DFT results

W (110), bare, HfCl4 adsorbed on a full inhibitor layer of trimethoxy(propyl)silane (bound by Si(nPr)(OMe)3 → SiC5H13O2* + CH2O* + ½ H2; 2.0 per nm²), less one molecule per cell,, 10 Pa gas pressure, 1.48 nm² cell
functional: transition-state theory on r2SCAN+rVV10
remark: not checked against measurements; the reference layer relaxed to a lower form; with estimated vibrations
log10 of the equilibrium fractional coverage by the intact molecule, ignoring reactions (250 °C): 0.0

amorphous SiO2 with 1.4 free OH per nm², reaction Si* + CH3OH(g) → Si(OCH3)* + H* (on O) at a top Si atom (originally bonded to 4 O), 1.45 nm² cell
functional: RPBE//r2SCAN+rVV10
remark: not checked against measurements; one patch of a glass that a learned potential made; the site is in a strained three-membered ring; the surface is metastable, as it has a lower form
reaction energy of the ligand's uptake: -0.93 eV

amorphous Ta2O5 with 4.7 OH/nm², reaction AcOH* → AcOH at a full inhibitor layer of acetic acid (bound by AcOH + OH* → C2H3O2* + H2O; 3.9 per nm²), simulation cell cross-section 1.27 nm²
functional: transition-state theory on ωB97M-V//r2SCAN+rVV10
remark: r2SCAN+rVV10 missed its lab check on layers' densities and losses; one patch of a glass that a learned potential made; the slab has a lower form; with estimated vibrations
Arrhenius activation energy of desorption of the gaseous product (250 °C): 0.47 eV
log10 of the rate constant of desorption of the gaseous product in s⁻¹ (250 °C): 11.7

amorphous oxide with a metal composition of In:Ga:Zn = 1:4:1, In atom (neighbours O at 2.06, 2.11, 2.14, 2.20 and 2.24 Å; nearest metal Zn at 2.94 Å; 4.86 Å from the defect) at an O vacancy (charge +1; the missing O was bonded to 1 In and 2 Ga; nearest metals Ga at 1.5 Å, Ga at 1.8 Å, In at 2.2 Å, Ga at 3.4 Å and In at 3.4 Å)
functional: LAK on r2SCAN geometries
remark: a learned potential made the glass; this form is never the stable one in HSE06
net s spin on the atom (in its PAW sphere): 0.001 electrons
net p spin on the atom (in its PAW sphere): 0.001 electrons
net d spin on the atom (in its PAW sphere): 0.001 electrons

[As(OH)3](aq) + H4SiO4(aq) = [As(H3SiO4)(OH)2](aq) + H2O, ligand, in any protonation state: silicate
functional: DLPNO-CCSD(T)/CBS//B3LYP-D4 plus ωB97M-V/SMD solvation with no outer waters
remark: not checked against measurements, and ωB97M-V/SMD's mean absolute error on binding constants is 8.1 log units
log10 of the equilibrium constant at 25 °C: -0.9

a-InGaZnO4, Ga atom (bonded to 6 O; 3.54 Å from the defect) at an O vacancy holding one H (charge -1; as H on metal; the missing O was bonded to 1 In, 1 Ga and 1 Zn; nearest metals In at 1.5 Å, Ga at 1.6 Å, Ga at 2.6 Å, Ga at 3.5 Å and Ga at 3.6 Å)
functional: LAK on r2SCAN geometries
remark: such values missed their lab check; a learned potential made the glass; the structure isn't a minimum in HSE06; metals trap two of the electrons, and in HSE06 such forms are almost never as stable as charge +1
quadrupole coupling C_Q of ⁷¹Ga: 6.8 MHz

amorphous oxide with a metal composition of In:Ga:Zn = 1:2:1, O atom (bonded to 2 Ga and 1 Zn; 3.56 Å from the defect) at interstitial H (charge -1; as a hydroxyl; nearest metals Ga at 2.5 Å, Ga at 2.6 Å, Ga at 2.9 Å, Ga at 3.0 Å and Zn at 3.2 Å)
functional: r2SCAN
remark: such values missed their lab check; a learned potential made the glass; metals trap two of the electrons, and in HSE06 such forms are almost never as stable as charge +1
quadrupole coupling C_Q of ¹⁷O: 5.09 MHz
field-gradient asymmetry η: 0.37

amorphous oxide with a metal composition of In:Ga:Zn = 1:3:6, Zn atom (bonded to 4 O at 1.92 to 2.17 Å), pristine structure from quench run 3
functional: r2SCAN
remark: such values missed their lab check; a learned potential made the glass
quadrupole coupling C_Q of ⁶⁷Zn: 29.7 MHz
field-gradient asymmetry η: 0.41

extra In atom in H-free amorphous silicon oxycarbide with 9% C, Fermi energy at midgap
functional: r2SCAN+rVV10 on r2SCAN geometries
remark: not checked against measurements; the glass is a bond-switching model
most stable charge state: 1 e

polar Pca2₁ phase of Hf0.5Zr0.5O2 with 6.25 cat.% Sc and compensating vacancies on 1.56% of O sites, (111) film with εxx = εyy = +1% in the film plane, one Hf15Zr15Sc2O63 SQS supercell, homogeneous reversal, former spacer layers carrying the polarization afterwards and former polar layers acting as spacers
functional: PBEsol
remark: not checked against measurements
switching barrier: 43.4 meV per formula unit
energy of the reversed state relative to the start, with the dopants left in place: 9.6 meV per formula unit
spontaneous polarization (half the charge switched along c): 48.1 μC/cm²

amorphous ternary oxide containing gallium and zinc in a mole ratio of 1 to 5, Ga atom (bonded to 4 O; 3.82 Å from the defect) at an O vacancy holding two H (charge +2; as one H on metal and a hydroxyl; the missing O was bonded to 2 Ga and 1 Zn; nearest metals Ga at 1.4 Å, Zn at 1.9 Å, Ga at 2.3 Å, Zn at 3.6 Å and Zn at 3.6 Å)
functional: r2SCAN
remark: such values missed their lab check; a learned potential made the glass; includes a lasting rearrangement of the glass
quadrupole coupling C_Q of ⁷¹Ga: 15.9 MHz
field-gradient asymmetry η: 0.73

N(Si)2 dangling-bond defect near the Si(001)/Si3N4 interface, 1.6 Å into the amorphous Si3N4 from interface 2, total charge 0, reaction: N• + H2 → N-H + H
functional: RPBE
remark: one path at one site in one model; the bonds that change differ from those named; the released atom ends up bonded, not free; a carrier stays in the bands, so the reacting atoms have another charge; not checked against measurements
forward barrier: 0.17 eV
reverse barrier: 0.53 eV
reaction energy (final less initial state): -0.36 eV

ML MoS2/ML Al2Se3 vdW heterostructure (Al2Se3 in the polar α-In2Se3 phase), 2×2 on √3×√3 cells, rotated by 30°, the polar layer strained to fit, as the polar layer's dipole switches from away from MoS2 to toward it
functional: rev-vdW-DF2 with spin-orbit coupling
remark: not checked against measurements
change in the conduction band offset (MoS2's edge minus the polar layer's): -1.984 eV
change in the mean electrostatic potential at MoS2's atoms relative to the polar layer's: 1.747 V

monoclinic HfO2 (P21/c), Zr on Hf's site next to interstitial H, charge -1, C1 symmetry
functional: RPBE at r2SCAN's lattice
bond length H-Hf (the shortest at the defect): 1.983 Å

a free-standing (110) film of 8 cation layers cut from polar orthorhombic (Pca21) Hf0.5Zr0.5O2, polar axis c, Hf and Zr in alternate planes, with 4 H2O taken up on each face per 37 Å² cell
functional: r2SCAN+rVV10
remark: this method missed its lab check
surface energy (mean of both faces, relative to the crystal and free H2O at 0 K): -0.7 J/m2
energy change from the bare film (per H2O taken up, negative if favorable): -1.520 eV

diamond cubic Si (Fd-3m), interstitial Au, charge 0, spin 1/2, about Td symmetry, nucleus: Si with 4 Si at 2.36 Å, 4.7 Å from the atom with the most spin, mean of 4 alike
functional: HSE06
remark: this charge is never the stable one; probably depends on the cell's size
net spin on the atom (in its Voronoi cell): 0.003 electrons
net s spin on the atom (in its PAW sphere): 0.002 electrons

6.25 cat.% Ce-doped ZrO2 in the antipolar o-phase (Pbca) with the dopant atoms progressively filling adjoining cation layers perpendicular to the b direction of the ferroelectric cell, σ = 0, Zr30Ce2O64 supercell
functional: LDA
remark: not checked against measurements
energy relative to the polar Pca21 phase: -10.4 meV per formula unit

scandium-doped wurtzite GaN (33.3% of cation sites) with dopants filling consecutive basal planes in turn, σ = 0, Ga32Sc16N48 supercell
functional: PBEsol
lattice constant a: 3.279 Å
lattice constant c: 5.279 Å

Hg (No. 191), r2SCAN-relaxed structure
functional: r2SCAN + Boltzmann transport with a constant mean free path
remark: this method missed its lab check; the lattice has imaginary phonons at 295 K in one or more functionals
apparent carrier density from the size of the mean Hall coefficient at 295 K: 0.534 ×10²² cm⁻³
Hall mobility at 295 K per nm of mean free path: 3.78 cm²/(V s)

Hf-alloyed RP Sr3Ti2O7 (1 Ti → Hf per 2 f.u.), stress-free, space group C2, the ideal Ruddlesden-Popper cell's axes a ≤ b
functional: LDA
remark: not checked against measurements; its symmetry isn't settled
lattice constant a: 3.878 Å
lattice constant b: 3.878 Å
lattice constant c: 20.379 Å
volume per formula unit: 153.25 Å³
mean bond angle at the anions that join octahedra: 170.6 degrees

amorphous ternary oxide containing indium and zinc in a mole ratio of 1 to 2, In atom (neighbours O at 2.07, 2.11, 2.12, 2.16 and 2.16 Å; nearest metal Zn at 2.99 Å; 2.58 Å from the defect) at interstitial H (charge +1; as a hydroxyl; nearest metals Zn at 2.5 Å, Zn at 2.6 Å, In at 2.6 Å, In at 2.6 Å and Zn at 2.8 Å)
functional: r2SCAN
remark: not checked against measurements; a learned potential made the glass; without the cell's charged background, about 0.2 eV higher per unit of positive charge; with the core hole its sign may differ
initial-state In 1s binding-energy shift (relative to its element's mean in the defect-free film): 0.02 eV
initial-state In 1s binding-energy shift (relative to the same atom without the defect): 0.32 eV

amorphous oxide with a metal composition of In:Ga:Zn = 1:1:4, Zn atom (bonded to 4 O; 3.55 Å from the defect) at interstitial H (charge -1; as a hydroxyl; nearest metals In at 2.4 Å, Zn at 2.5 Å, In at 2.6 Å, Zn at 2.6 Å and Ga at 3.5 Å)
functional: r2SCAN
remark: such values missed their lab check; a learned potential made the glass; it may ionize in a larger cell; metals trap two of the electrons, and in HSE06 such forms are almost never as stable as charge +1
quadrupole coupling C_Q of ⁶⁷Zn: 10.7 MHz
field-gradient asymmetry η: 0.57

CH3O* on Pt(111)
functional: optB88-vdW//rev-vdW-DF2
remark: the same calculation in rev-vdW-DF2 missed its lab check
formation energy (against CH4(g), H2O(g) and H2(g)): 1.52 eV

charge-compensated Er-doped tetragonal ZrO2 (P42/nmc) with Er on 6.25% of cation sites and vacancies on 1.56% of O sites, Zr30Er2O63 SQS supercell, one configuration, matched to the polar phase's (001) plane at -2% biaxial strain, own lowest-energy orientation
functional: r2SCAN+rVV10
mean Born effective charge of Er: 4.00 e
mean Born effective charge of Zr: 5.44 e
mean Born effective charge of O: -2.72 e